Computed values

SnSr3S4 (Pmm2, No. 25); r²SCAN+rVV10 shifted to the HSE06 gap; refractive index along the a axis at 589 nm 2.95; refractive index nb at 589 nm 2.61; index of refraction along c at a wavelength of 589 nm 2.73
Bi3O2Se3 (I4/mmm, No. 139); r²SCAN+rVV10 shifted to the HSE06 gap; RI at 589 nm (polarization ⊥ c) 4.49; index of refraction along c at a wavelength of 589 nm 3.72